At the optB88-vdW//r²SCAN+rVV10 level, the reaction [C2F3O2]* + Ru(tmm)(CO)3 → [C2F3O2]Ru(tmm)(CO)2* + CO (Ru(tmm)(CO)3 = tricarbonyl(trimethylenemethane)ruthenium) at a full inhibitor layer of CF3COOH (bound by CF3COOH + OH* → C2O2F3* + H2O; 3.4 per nm²), less one molecule per cell, on amorphous SiO2 surface bearing 4.1 OH groups per nm² (1.45 nm² of surface per supercell) (remark: not checked against measurements; one patch of a glass that a learned potential made; the slab has a lower form) shows an adsorbed-product state energy with respect to the isolated reactants of 0.78 eV and a ΔE_r for non-interacting reactants going to non-interacting products of 1.03 eV.